Simulation summary

monoclinic Ca1 S4 Sb2 in C2, monoclinic / r2SCAN and r2SCAN+rVV10 / max. EO coefficient rij: 4.44 pm/V / largest product of the cubed refractive index and the Pockels coefficient: 77.3 pm/V / largest electro-optic n³r normalised to the permittivity along the field: 3.40 pm/V
monoclinic Au2 Ga1 In1 O6 in C2/c, monoclinic / r2SCAN meta-GGA / specific isochoric heat capacity cv at T = 298 K: 0.284 J g⁻¹ K⁻¹
beta-cadmium dihydroxide / r2SCAN+rVV10 / formation energy per atom: -1.19 eV atom⁻¹; vs observed: formation enthalpy -560.7 kJ/mol, or -1.162 eV/atom (298.15 K, precipitated)
monoclinic Cu2 Lu1 O4 in C2/c, monoclinic, at 600 kelvin / r2SCAN meta-GGA / force from third-order IFCs as % of that from second-order IFCs at classical thermal displacements: 22 / percent of heat-carrying phonon scattering due to four-phonon processes: 6 / tunnelling contribution as a percentage of thermal conductivity: 7
monoclinic Bi1 Ca1 F1 O2 in P21/m, monoclinic / r2SCAN meta-GGA / electronic part of the relative permittivity (εel): 3.80 / ionic contribution to the dielectric constant: 7.43 / refractive index (RI): 1.95 / birefringence: 0.193 / R (below Eg): 0.104 / electronic polarizability αe: 9.71 Å³ per formula unit
rhombohedral Se1 Te1 Zn2 in R3m, rhombohedral / r2SCAN+SOC (remark: The undoped crystal's own electrons and holes change the coefficient by 10 μV/K or more up to 10¹⁸ per cm³ at 900 K, and the second set's often at heavier doping and lower temperature too. Those values hang on the gap, and on giving electrons and holes the same relaxation time. r2SCAN usually makes a gap too narrow. HSE06 gives these bands a gap of 1.26 eV) / 600 K conductivity-to-relaxation-time ratio (undoped): 0.00093 ×10¹⁸ per Ω m s / 900 K conductivity-to-relaxation-time ratio (undoped): 0.024 ×10¹⁸ per Ω m s
BiB2O4(OH) in P31, at 300 K / r2SCAN meta-GGA / phonon frequency below which 50% of the heat is carried: 106 1/cm / phonon frequency below which 90% of the heat is carried: 506 1/cm
ZnScRhO4 in Imma, at 300 K / r2SCAN meta-GGA / κph ∥ a: 27 W m-1 K-1 / lattice thermal conductivity along [010]: 25 W m-1 K-1 / lattice part of the thermal conductivity along c: 21 W m-1 K-1
Sr2TaN3 in C2/c / r2SCAN meta-GGA / average linear thermal expansion coefficient at 100 K: 6.7 10⁻⁶/K / average linear thermal expansion coefficient at 200 K: 9.0 10⁻⁶/K / average linear thermal expansion coefficient at room temperature: 9.9 10⁻⁶/K / average linear thermal expansion coefficient at 400 K: 10.3 10⁻⁶/K / average linear thermal expansion coefficient at 500 K: 10.6 10⁻⁶/K / average linear thermal expansion coefficient at 700 K: 10.8 10⁻⁶/K
Ga2TeS2 in I41md, electrons / r2SCAN+SOC / maximum power factor per unit relaxation time (PF/τ) at room temperature: 15 ×10¹⁰ W/(m K² s) / maximum power factor per unit relaxation time (PF/τ) at 600 K: 38 ×10¹⁰ W/(m K² s) / maximum power factor per unit relaxation time (PF/τ) at 900 K: 53 ×10¹⁰ W/(m K² s)
CaReO4Cl·2H2O in Cmcm / r2SCAN meta-GGA / distance to the convex hull: 0.0 meV atom⁻¹ / atomisation energy per atom: 4.62 eV atom⁻¹ / crystallographic density Dx: 3.62 g/cm³ / energy of formation including the spin-orbit interaction: -1.740 eV atom⁻¹
monoclinic Al2 Ca1 Mg2 N4 in Cm, monoclinic / r2SCAN meta-GGA (remark: signs depend on the cell's orientation) / e11: 0.97 C/m² / e12: -0.35 C/m² / e13: -0.73 C/m² / e15: -0.70 C/m² / e24: -0.32 C/m² / e26: 0.15 C/m²
tetragonal Ce2 In8 Rh1 in P4/mmm, tetragonal / r2SCAN meta-GGA / root-mean-square displacement of Ce along one axis at 298 K: 0.077 Å / root-mean-square displacement of Rh along one axis at 298 K: 0.081 Å / root-mean-square displacement of In along one axis at 298 K: 0.100 Å
tetragonal Mg1 P2 in P43212, tetragonal, p-type transport / HSE06+SOC / Seebeck coefficient S at T = 900 K and doping concentration 1e+18 cm⁻³: 777 μV K⁻¹ / Seebeck coefficient S at T = 900 K and doping concentration 1e+19 cm⁻³: 578 μV K⁻¹ / Seebeck coefficient S at T = 900 K and doping concentration 1e+20 cm⁻³: 380 μV K⁻¹ / Seebeck coefficient S at T = 900 K and doping concentration 1e+21 cm⁻³: 186 μV K⁻¹
monoclinic Ga2 O7 Si2 in P21/c, monoclinic, at 300 kelvin / r2SCAN meta-GGA / median free path of the heat carriers: 75 nm / median heat-carrier speed: 3.7 km/s / κ-weighted median phonon relaxation time: 19 ps
hexagonal Ca1 P2 Sr1 in P-62m, hexagonal, electron carriers / r2SCAN+SOC (remark: The undoped crystal's own electrons and holes change the coefficient by 10 μV/K or more up to 10¹⁹ per cm³ at 900 K, and the second set's often at heavier doping and lower temperature too. Those values hang on the gap, and on giving electrons and holes the same relaxation time. r2SCAN usually makes a gap too narrow. HSE06 gives these bands a gap of 1.11 eV) / Seebeck coefficient S at T = 600 K and doping concentration 1e+18 cm⁻³: -657 μV K⁻¹ / Seebeck coefficient S at T = 600 K and doping concentration 1e+19 cm⁻³: -466 μV K⁻¹ / Seebeck coefficient S at T = 600 K and doping concentration 1e+20 cm⁻³: -281 μV K⁻¹ / Seebeck coefficient S at T = 600 K and doping concentration 1e+21 cm⁻³: -114 μV K⁻¹
monoclinic Ge1 S6 Si2 in C2/c, monoclinic, at 600 kelvin / r2SCAN meta-GGA / median free path of the heat carriers: 20 nm / median heat-carrier speed: 2.5 km/s / κ-weighted median phonon relaxation time: 6.4 ps
orthorhombic Y2Mo3O12 (yttrium molybdate) in Pba2, orthorhombic, electron carriers / r2SCAN+SOC / Seebeck coefficient S at room temperature and doping concentration 1e+18 cm⁻³: -598 μV K⁻¹ / Seebeck coefficient S at room temperature and doping concentration 1e+19 cm⁻³: -400 μV K⁻¹ / Seebeck coefficient S at room temperature and doping concentration 1e+20 cm⁻³: -208 μV K⁻¹ / Seebeck coefficient S at room temperature and doping concentration 1e+21 cm⁻³: -52 μV K⁻¹
CuMg2O3 in C2/m, at 300 K / r2SCAN meta-GGA / force from third-order IFCs as % of that from second-order IFCs at classical thermal displacements: 15 / percent of heat-carrying phonon scattering due to four-phonon processes: 10 / tunnelling contribution as a percentage of thermal conductivity: 2
orthorhombic Ca3 In1 N3 in Cmcm, orthorhombic, at 600 kelvin / r2SCAN meta-GGA / phonon frequency below which 50% of the heat is carried: 57 1/cm / phonon frequency below which 90% of the heat is carried: 233 1/cm
orthorhombic Ba2 N8 Si5 in Pmn21, orthorhombic, p-type transport / HSE06+SOC / Seebeck coefficient S at T = 600 K and doping concentration 1e+18 cm⁻³: 737 μV K⁻¹ / Seebeck coefficient S at T = 600 K and doping concentration 1e+19 cm⁻³: 538 μV K⁻¹ / Seebeck coefficient S at T = 600 K and doping concentration 1e+20 cm⁻³: 340 μV K⁻¹ / Seebeck coefficient S at T = 600 K and doping concentration 1e+21 cm⁻³: 142 μV K⁻¹
ZnSiAsP in Cc / r2SCAN+SOC / undoped electrical conductivity over relaxation time along the best-conducting direction at 900 K: 0.0014 ×10¹⁸ per Ω m s / relaxation-time-normalized conductivity at 900 K (undoped, second-highest principal value): 0.0013 ×10¹⁸ per Ω m s / undoped electrical conductivity over relaxation time along the third principal axis at 900 K: 0.0011 ×10¹⁸ per Ω m s
triclinic Na4 O5 W1 in P-1, triclinic / r2SCAN meta-GGA / specific isochoric heat capacity cv at T = 298 K: 0.558 J g⁻¹ K⁻¹
monoclinic Pr1 S6 Y3 in P21/m, monoclinic / r2SCAN meta-GGA / distance between the nearest yttrium and sulfur atoms: 2.66 Å / distance between the nearest praseodymium and sulfur atoms: 2.92 Å